Within PBEsol, HfAl2C2 (P3m1) is found to have a DOS within ~0.2 eV of E_F of 0.413 states/eV per atom.
Within SCAN+rVV10, GaNiTlF6 (P312, trigonal) is found to have an E_f of -2.51 eV atom⁻¹.
Within MACE-MPA-0 (machine-learned potential), ZnCd2Ge2O7 (P-421m, tetragonal) (remark: without LO-TO splitting) is found to have a highest-frequency Γ mode without LO–TO splitting of 753 1/cm.
Within PET-OMat-S (machine-learned potential), Ni3PtGe2 (P4mm, tetragonal) is found to have an E_f of -0.32 eV atom⁻¹.